Simulation summary

YZrAs2 (R-3m, no. 166) by LDA → heat of formation -1.42 eV atom⁻¹
YCu2GeSi (I4mm, no. 107) by HSE06 → heat of formation -0.61 eV atom⁻¹
Ir3RhIn4 (Im-3m, no. 229) by GGA-PBEsol → heat of formation -0.12 eV atom⁻¹
NbTe (P-6m2, no. 187) by MACE-MPA-0 (machine-learned potential) → heat of formation -0.19 eV atom⁻¹
Ba2BO3Br (P-3m1, no. 164) by optB88-vdW (remark: doubtful: it includes the strain energy of another functional's geometry) → heat of formation -3.03 eV atom⁻¹
Hf2TiO6 (C2/m, no. 12) by SevenNet-l3i5 (machine-learned potential) → heat of formation -3.32 eV atom⁻¹
LaCu2Zn2B (P4/mmm, no. 123) by MACE-MPA-0 (machine-learned potential) → heat of formation -0.09 eV atom⁻¹
Sc2Rh6B (Fm-3m) by HSE06 → heat of formation -0.96 eV atom⁻¹